Mg2CdSe2Te (Cmc21) | optB86b-vdW | volume: 29.3 Å³ per atom
HfTe2 (#12) | HSE06+D3(BJ) | calculated band gap: 0.00 eV